[r2SCAN+rVV10] Nb adatom on Al(111) (remark: functionals disagree on its spin): energy change when the adatom swaps with a surface atom = -2.696 eV
[r2SCAN+rVV10] single W adatom on Mo(110) with 0.25 ML Ru substituted into the top layer (remark: the added element's arrangement is assumed): energy change when the adatom swaps with a surface atom = -0.478 eV
[r2SCAN+rVV10] Nb adatom on Rh(100) (remark: the adatom is metastable, as it's lower once it enters or rearranges the surface; the program warned about an electronic state): energy change when the adatom swaps with a surface atom = -0.395 eV
[r2SCAN+rVV10] a single W adatom on Cu(100) with Ta in a quarter of its top layer (remark: a lower site may have been missed; the adatom is metastable, as it's lower once it enters or rearranges the surface; the adatom is partly embedded, or the surface buckles under it; the added element's arrangement is assumed): energy change when the adatom swaps with a surface atom = -1.452 eV
[RPBE] a single Ge adatom on Fe(100): energy change when the adatom swaps with a surface atom = 0.527 eV
[GGA-PBEsol] Os adatom on Ru(10-10) (remark: functionals disagree on its spin): energy change when the adatom swaps with a surface atom = -0.706 eV